Formula  Symmetry  System  Theory  min. optical phonon freq. at Γ (imag. as negative) [cm^-1]
Hg2SeTe  R3m  -  AM05  19.11
CsCl-type AuZn  -  biaxial ε∥ = +1%, (001) plane  PET-MAD-S 1.6 (machine-learned potential)  127.3
Ba2ZrTiO6  Fm-3m  biaxial ε∥ = -1%, (001) plane  r2SCAN meta-GGA  81.67
Bi3Sb  Pm  -  DFT-LDA  29.59
BaY2HfO6  R32  -  MACE-MPA-0 (machine-learned potential)  -234.5
TiTaNb2N4  R-3m  -  MACE-MPA-0 (machine-learned potential)  11.93
GaAlP2  R3m  under biaxial strain of +3.6% in the (0001) plane, other dimensions fixed  DFT (PBEsol)  94.87
CdZnPF  P-6m2  -  PET-MAD-S 1.6 (machine-learned potential)  56.09
Cd3ZnS4  P3m1  -  Stillinger-Weber (force field)  62.42
SiCl3  C2/m  +6.75% shear strain between [010] and [100]  MACE-MPA-0+D3(BJ) (machine-learned potential)  27.31
La3TiAl2O9  P4/mmm  -  MACE-MPA-0 (machine-learned potential)  62.18
MoAl  Cmmm  +3% uniaxial strain along [100]  DFT (PBEsol)  104.1
Cs2SbNbO6  P4/mmm  -  DFT (PBE)  -366.4
GaBP2  P-4m2  -  DFT (PBE)  86.70
tetragonal Pt2Si  -  biaxial ε∥ = +0.5%, (001) plane  DFT (PBEsol)  140.4
InN  -  biaxial ε∥ = +2.4%, (0001) plane  DFT (PBEsol)  81.73